Within r²SCAN+rVV10, LiGa(111) (Fd3̄m) on AlGa₃N₄(010) (Cm) [wurtzite (11-20)] (remark: this method failed a lab check: work of separation) is found to have an interface separation energy of 1.51 J/m².
Within r²SCAN+rVV10, Cu₃Sn(001) (Pmmn) on SrZn₂P₂(101̄1) (P3̄m1) (remark: this method failed a lab check: work of separation) is found to have an interface separation energy of 0.72 J/m².
Pm-3m ZrRu(110) on Im-3m K(110) was studied in r²SCAN+rVV10, where its interface separation energy equals 1.07 J/m², its smallest cross-interface atomic separation equals 3.20 Å and its work function difference (ZrRu minus K) equals 1.87 eV.
Within r²SCAN+rVV10, R-3m CdCl2(0001) on P-3m1 CaCd2As2(0001) is found to have an interface separation energy of 0.25 J/m², a smallest cross-interface atomic separation of 3.12 Å and an interfacial dipole of -0.18 eV.
Pm-3m VIr3(110) on Pnma Ca3SiO(001) was studied in r²SCAN+rVV10 (remark: this method failed a lab check: work of separation), where its interface separation energy equals 2.71 J/m².
Within r²SCAN+rVV10, Si(100) (Fd3̄m) on PbTiO₃(100) (Pm3̄m) is found to have an interface separation energy of 2.26 J/m², a smallest cross-interface atomic separation of 1.75 Å and an interfacial dipole of 1.38 eV.
Within r²SCAN+rVV10, CaO(100) (Fm3̄m) on La₂SiO₅(100) (P2₁/c) is found to have an interface separation energy of 0.81 J/m², a smallest cross-interface atomic separation of 2.40 Å and an interfacial dipole of -0.20 eV.
Within r²SCAN+rVV10, Co₂Si(100) (Pnma) on BaPd(010) (Cmcm) is found to have an interface separation energy of 1.87 J/m², a smallest cross-interface atomic separation of 2.33 Å and a work function difference (Co₂Si minus BaPd) of 2.24 eV.